Calculated properties

## InPtY2 [P4/mmm]
DFT-HSE06 results
electronic density of states near the Fermi level (within about 0.2 eV): 0.458 states/eV per atom

## ordered AlP0.75As0.25 [P-4m2], uniaxial [100] strain of +1.6%
MN12-SX results
computed E_g (direct): 2.165 eV

## InGaSSe [P63mc], +0.75% shear strain between [1-100] and [0001]
HSE06+D3 results
computed E_g (direct): 1.654 eV
E_strain: -0.480 meV/atom
τ: 0.022 GPa

## Ga4AlN4Sb [R3m]
DFT-r2SCAN results
theoretical density: 5.603 g/cm^3
average nearest-neighbor distance: 2.016 Å
a: 3.152 Å
unit-cell parameter c: 49.97 Å
mean distance between the antimony site and the 4 closest atoms: 3.050 Å

## InPdPtLa [R3m]
mBEEF results
electronic density of states near the Fermi level (within about 0.2 eV): 0.512 states/eV per atom
⟨v_F⟩: 5.563 10⁵ m/s

## WMnBaO6 [P312], uniaxial [11-20] strain of -2%
evGW@r2SCAN results
computed energy band gap: 4.6 eV

## SrAg2PbGe [Imm2], on the lattice of SrAg2GaGe
DFT-r2SCAN results
min. optical phonon freq. at Γ (imag. as negative): 50.24 cm^-1

## AlNbHf2C4 [Pmmm]
DFT-PBEsol results
θ_D from elastic constants: 619.6 K

## MgGeP2O8 [C2/m]
DFT-r2SCAN results
min. optical phonon freq. at Γ (imag. as negative): 157.6 cm^-1
⟨ε_∞⟩: 2.907
static refractive index n(0) averaged over directions: 1.705

## TiSc4O8 [C2/m], (010) biaxial strain, ε = -1.5%
DD-r2SCANH results
computed E_g (direct): 5.345 eV

## LiFeF6 [R-3], +5.4% shear strain between [0001] and [11-20]
GW (G0W0 from r2SCAN) results
computed energy band gap: 5.4 eV

## SnHgNa2S4 [I-4]
DD-RSH-CAM results
computed energy band gap: 3.3 eV